Simulation summary

Compound, Space group, Method, Width of the photon-energy range with hyperbolic dispersion [eV], Average imaginary part of the interband relative permittivity (800–2500 nm)
Ca₂Pd₃In, R3̄m, r²SCAN, 0.00, 39